Task: estimate the unimolecular rate theory on ωB97M-V//PBE0-D3(BJ) result for gaseous NO (10 Pa in 100 Pa N2) (remark: this method missed its lab check on main-group rates; unsure, as CCSD(T) disagrees).
Answer: log10 of an upper bound on the total one-step unimolecular decomposition rate in s⁻¹ (100 °C) -81.6, log10 of an upper bound on the total one-step unimolecular decomposition rate in s⁻¹ (200 °C) -62.9, log10 of an upper bound on the total one-step unimolecular decomposition rate in s⁻¹ (300 °C) -50.8 and log10 of an upper bound on the total one-step unimolecular decomposition rate in s⁻¹ (400 °C) -42.2

Task: estimate the CCSD(T)//ωB97X-D3(BJ) result for the gas-phase dissociative ionization e⁻ + ReO3(OH) → ReO3⁺ + OH + 2 e⁻ (remark: not checked against measurements; some of this molecule's thresholds have a large triples correction).
Answer: thermochemical threshold energy at 0 K 14.95 eV